Computed values

bare Ni(111), ordered monolayer of the phosphonic acid C18H39O3P (R-PO(OH)2 → RPO3H* + ½ H2, R = octadecyl), 3.85 molecules per nm², 1 per cell / rev-vdW-DF2 (remark: not checked against measurements; uncertain by about 0.2 μB) / change in the ferromagnetic slab's spin magnetic moment on monolayer formation: 0.2 μB per molecule